DFT results

GGA-PBEsol gives Cd3Zn3S2Se4 in No. 6 ((001) plane strained biaxially by +0.8%) a direction-averaged hole mass mh (harmonic mean) of 0.251 mₑ, an E_strained − E_unstrained of 0.800 meV/atom and a mean in-plane normal stress in the tension-positive convention of 0.821 GPa.